DFT results

Mg8IrGe2 (space group C2/m, no. 12), recoil-free γ-ray resonance absorption by iridium-193
functional: DFT-r2SCAN
Ir isomer shift relative to Ir metal: 0.52 mm/s

SrIrPt (space group Imma, no. 74), recoil-free γ-ray resonance absorption by iridium-193
functional: DFT-r2SCAN
Ir isomer shift relative to Ir metal: 0.88 mm/s

Ca2AgIrO6 (space group P1, no. 1), recoil-free γ-ray resonance absorption by iridium-193
functional: DFT-r2SCAN
Ir isomer shift relative to Ir metal: 0.91 mm/s

Cs2IrI2Cl4 (space group I4/mmm, no. 139), recoil-free γ-ray resonance absorption by iridium-193
functional: r²SCAN+rVV10
Ir isomer shift relative to Ir metal: -1.25 mm/s

La8Ir2In (space group C2/m, no. 12), recoil-free γ-ray resonance absorption by iridium-193
functional: DFT-r2SCAN
Ir isomer shift relative to Ir metal: 2.82 mm/s

Zr2NiIr (space group Pmn21, no. 31), recoil-free γ-ray resonance absorption by iridium-193
functional: DFT-r2SCAN
Ir isomer shift relative to Ir metal: 2.57 mm/s

HfNiIrGa (space group F-43m, no. 216), recoil-free γ-ray resonance absorption by iridium-193
functional: DFT-r2SCAN
Ir isomer shift relative to Ir metal: 0.97 mm/s

TaMnIr2 (space group I4/mmm, no. 139), recoil-free γ-ray resonance absorption by iridium-193
functional: DFT-r2SCAN
Ir isomer shift relative to Ir metal: 0.77 mm/s

Sr6TiIr2O12 (space group C2/m, no. 12), recoil-free γ-ray resonance absorption by iridium-193
functional: DFT-r2SCAN
Ir isomer shift relative to Ir metal: -1.00 mm/s

ScIrGe (space group Pnma, no. 62), recoil-free γ-ray resonance absorption by iridium-193
functional: DFT-r2SCAN
Ir isomer shift relative to Ir metal: 0.01 mm/s

Sc8MgIr2 (space group C2/m, no. 12), recoil-free γ-ray resonance absorption by iridium-193
functional: DFT-r2SCAN
Ir isomer shift relative to Ir metal: 2.26 mm/s

AlIrCl6 (space group C2, no. 5), recoil-free γ-ray resonance absorption by iridium-193
functional: r²SCAN+rVV10
Ir isomer shift relative to Ir metal: -1.94 mm/s

MgNbFeIr (space group F-43m), 193Ir Mössbauer spectrum
functional: DFT-r2SCAN
Ir isomer shift relative to Ir metal: 1.56 mm/s

TiRuIrIn (space group F-43m, no. 216), recoil-free γ-ray resonance absorption by iridium-193
functional: DFT-r2SCAN
Ir isomer shift relative to Ir metal: -0.25 mm/s
QS(Ir): 0.00 mm/s

IrS4 (space group P21/c, no. 14), recoil-free γ-ray resonance absorption by iridium-193
functional: r²SCAN+rVV10
Ir isomer shift relative to Ir metal: -0.35 mm/s

Zr2Ir2Al (space group Immm, no. 71), recoil-free γ-ray resonance absorption by iridium-193
functional: DFT-r2SCAN
Ir isomer shift relative to Ir metal: 1.49 mm/s

IrPdB (space group Fdd2), 193Ir Mössbauer spectrum
functional: DFT-r2SCAN
Ir isomer shift relative to Ir metal: -0.03 mm/s

Zr3Ir2CuZn2Al (space group Amm2), 193Ir Mössbauer spectrum
functional: DFT-r2SCAN
Ir isomer shift relative to Ir metal: 1.93 mm/s

Ti3IrN (space group Pm-3m, no. 221), recoil-free γ-ray resonance absorption by iridium-193
functional: DFT-r2SCAN
Ir isomer shift relative to Ir metal: 1.20 mm/s
QS(Ir): 0.00 mm/s

RhIr2Zn5 (space group I4/mmm, no. 139), recoil-free γ-ray resonance absorption by iridium-193
functional: DFT-r2SCAN
Ir isomer shift relative to Ir metal: -1.00 mm/s

MnIrPtAl (space group I-4m2, no. 119), recoil-free γ-ray resonance absorption by iridium-193
functional: DFT-r2SCAN
Ir isomer shift relative to Ir metal: -0.20 mm/s

AgPdIrO4 (space group Imma, no. 74), recoil-free γ-ray resonance absorption by iridium-193
functional: DFT-r2SCAN
Ir isomer shift relative to Ir metal: -0.23 mm/s

CaIrIn3 (space group Pnma, no. 62), recoil-free γ-ray resonance absorption by iridium-193
functional: DFT-r2SCAN
Ir isomer shift relative to Ir metal: -0.25 mm/s

ZrIr4Zn2Ga (space group P4/mmm, no. 123), recoil-free γ-ray resonance absorption by iridium-193
functional: DFT-r2SCAN
Ir isomer shift relative to Ir metal: -0.63 mm/s